Simulation summary

The (10-10) facet of TiHfSi (#189) (thickness t = 12.0 Å) was studied in r²SCAN+SOC, where its DOS near E_F (about ±0.2 eV) equals 0.841 states/eV per atom.